When N on O's site with added F near the interface of amorphous Al2O3 on amorphous InGaZnO4 (0.2 Å into the amorphous InGaZnO4 from interface 1) is calculated with DFT-r2SCAN (remark: one site in one model; a metastable level in HSE06; the glass itself may hold the carrier; the same calculation in HSE06 missed its lab check), the transition level above valence band of amorphous InGaZnO4 (0/-1) is 1.48 eV.

We ran DFT-r2SCAN on a free-standing 0.6 nm diameter [110] nanowire of W (Im-3m) (8 atoms per repeat, 300 K, current along the wire) (remark: not checked against measurements; magnetic here, unlike the bulk, perhaps spuriously) and found that its ballistic conductance (Fermi level shifted by -0.2 eV) is 4.36 G₀, its ballistic conductance (Fermi level shifted by -0.1 eV) is 4.60 G₀, its ballistic conductance (Fermi level shifted by +0.1 eV) is 2.28 G₀ and its ballistic conductance (Fermi level shifted by +0.2 eV) is 2.32 G₀.